Compound & Space group & System & Functional & Remark & Result \\
\hline
SiO$_{2}$/Si(001) interface (model 2) & - & Si dangling bond (backed by three Si, a model of the Pb1 centre) near the interface, 1.1 Å into the Si from interface 2, total charge +1, reaction: Si-H + H in a bond of the channel → bare Si + H2 & r2SCAN & one path at one site in one model; the same calculation in HSE06 missed its lab check & E$_{rel}$ of the initial state (ref. neutral DB alone, H$_{2}$(g) and one hole at the Si VB edge) -0.06 eV; saddle-point energy measured from the separated neutral dangling bond, H$_{2}$ in vacuum and a hole at the valence band maximum of silicon 0.81 eV; energy of the final state with respect to the bare neutral dangling bond, a free H$_{2}$ molecule and a hole at the silicon valence band maximum 0.30 eV \\
δ′-NbN & P63/mmc & r2SCAN structure & r²SCAN + Boltzmann transport with a constant mean free path & this method missed its lab check; a component's sign depends on the scattering that is assumed & ordinary Hall effect (OHE) coefficient in a weak a-axis magnetic field at 295 K (negative for electrons) 5.51 ×10⁻¹⁰ m³/C; low-field ordinary Hall coeff. (295 K, B ∥ c, n-type negative) 3.54 ×10⁻¹⁰ m³/C; orientation-averaged normal Hall coefficient at 295 K (low field, negative for n-type conduction) 4.86 ×10⁻¹⁰ m³/C \\
bare Co(0001) & - & (cyclopentadienyl)trimethoxohafnium adsorbed, 0.84 nm² cell & r²SCAN+rVV10 & crowded by its periodic images & energy change on adsorption of the intact molecule (negative if bound) -2.08 eV \\
Ru_i in a-SiBCN:H (8% H) & - & charge: 0, configurational average over supercells & r2SCAN & the glass is a bond-switching model; the guest binds to a flaw of the glass in some cells & Bader charge of ruthenium (Ru) at the beginning of the diffusion hop -0.20 e; net spin moment at the initial site of the migration path 0 μB; first-neighbor distance of Ru at the starting point of the migration path 2.02 Å; elastic strain energy of the glass network at the start of migration 1.74 eV \\